DFT results

Compound	Symmetry	System	Functional	Remark	Result	experiment
C-type Lu₂Si₂O₇	-	-	r2SCAN	-	Debye temperature (elastic) 473.4 K	-
HfFe₂O	Cmmm	↑↑↓ spin order	r2SCAN	-	maximum local spin moment 2.957 μ_B; relative energy ΔE (FM start = 0) 46.86 meV per Fe atom	-
CoCd	P6/mmm	120-degree spin ordering	PBEsol	doubtful	relative energy vs. the run started with all spins parallel 151.9 meV per Co atom	-
Cs2CuIrCl6	Fm-3m	-	LDA	-	computed minimum vertical band gap 0.208 eV	-
C₁₃H₁₀P₄O₅	C2	-	r2SCAN+D3(BJ)	-	average volume per atom 11.8 Å³ per atom	-
CoCu₂Al₂	I4/mmm	-	LDA	-	density of states N(E) averaged over approximately EF ± 0.2 eV 0.966 states/eV per atom; spin polarization P close to the Fermi level -59.73 %; maximum local spin moment 1.366 μ_B	-
Fe	Fm-3m	applied [001]–[110] shear of +2.4%	r2SCAN	-	density of states N(E) averaged over approximately EF ± 0.2 eV 0.771 states/eV per atom; Fermi velocity averaged over the Fermi surface 4.038 10⁵ m/s; spin polarization P close to the Fermi level -67.58 %; maximum local spin moment 2.549 μ_B; strain-induced change in total energy 296.3 meV/atom	unstrained Fe (γ, Fm-3m): ordered moment = 0.7 μB (for Fe, neutron diffraction)
BeTe	F-43m	uniaxial [110] strain of +2.4%	LDA	-	direction-averaged hole mass mh (harmonic mean) 0.276 m_e; strain-induced change in total energy 3.859 meV/atom; σ (uniaxial, tension positive) 2.461 GPa	-